cubic titanium mononitride [Fm3̄m], shear plane (110), shear direction [001], remaining stresses zero / GGA-PBEsol / true shear stress at a shear strain of 1.4%: 2.48 GPa / true shear stress at a shear strain of 3.5%: 6.14 GPa / true shear stress at a shear strain of 7%: 12.1 GPa / true shear stress at a shear strain of 10.5%: 18.2 GPa / true shear stress at a shear strain of 14%: 24.4 GPa / true shear stress at a shear strain of 17.5%: 30.8 GPa
4H-SiC(0001), with one OH on each top Si atom, etch step (*C)3Si(OH) + HBr(g) → (*C)3SiBr + H2O(g) (HBr replacing OH), 0.98 nm² cell / r²SCAN+rVV10 (remark: on the hexagonally stacked one of this polytype's two terraces; the saddle covers only a later part of the step; the saddle may be that of another motion; so low a frequency is only rough) / TS imaginary frequency (lower bound): 94 cm⁻¹
alpha-beryllia, Li in an interstitial position / HSE (remark: a lower state may be missing; a further charge may be stable; this method missed its lab check) / upper limit of the stable charge-state range: 1 e / lowest stable charge state: 0.00 e
N in place of one Si atom in the top plane of the Si-terminated NiSi2(111) surface, N relaxes off the site / rev-vdW-DF2 (remark: this method missed its lab check on pure metals) / formation energy of substitutional N at the Si site relative to NH₃(g) − 3/2 H₂(g) and Si(s): 2.69 eV / impurity segregation energy, E(this site) − E(same site type 4.6 Å deep): -0.15 eV
H_i in the interfacial region of Si₄O₅N₂ on Si(001), 0.5 Å into the amorphous Si4O5N2 from interface 1, bonded to 1 Si at charge +1, bonded to 1 Si at charge -1, Fermi level at the VBM of Si, against H2 molecules / HSE (remark: one site in one model; includes a wider rearrangement of the stack; not checked against measurements) / formation energy, charge state +1: -0.15 eV
hydroxylated monoclinic HfO2(-111), with 2.3 terminal OH and 2.3 bridging OH per nm², Zn atom (bonded to 2 C, and to 2 O of the surface) of intact adsorbed ZnEt2, coverage 0.76 per nm² / HSE06 ΔSCF on r²SCAN+rVV10 geometries (remark: not checked against measurements) / core-level Zn 2p3/2 binding-energy shift (relative to Zn bonded to 2 C in gaseous ZnEt2): -2.22 eV
hexagonal La2O3 [P-3m1], interstitial C / HSE / r_min(C–O), charge state q = +4: 1.28 angstrom / r_min(C–O), charge state q = +2: 1.27 angstrom / r_min(C–O), charge state q = 0: 1.30 angstrom / r_min(C–O), charge state q = -1: 1.36 angstrom / r_min(C–O), charge state q = -2: 1.39 angstrom
amorphous oxide with a metal composition of In:Ga:Zn = 4:1:1, O atom (bonded to 3 In; 2.82 Å from the defect) at an O vacancy holding one H (charge +1; as H on metal; the missing O was bonded to 3 In and 1 Ga; nearest metals In at 2.1 Å, Ga at 2.2 Å, In at 2.3 Å, In at 2.7 Å and Zn at 3.0 Å) / HSE06 on r²SCAN geometries (remark: such values missed their lab check; a learned potential made the glass; the sign means little, as η is near 1) / C_Q(¹⁷O): 3.40 MHz